Simulation summary

crystal & system & functional & remark & transition level above valence band of InP (0/-1) [eV] & transition level above valence band of InP (-1/-2) [eV] \\
\hline
P on In's site near the interface of Al2O3 on In-terminated InP(001) & 0.9 Å into the InP from interface 1, the upper cation-terminated (001) face of InP against Al2O3, at a site bonded to 2 O + 2 P & HISS & one site in one model; one charge is only metastable; includes a wider rearrangement of the stack; not converged with the cell's size; the same calculation in HSE06 missed its lab check & 1.99 & 2.04 \\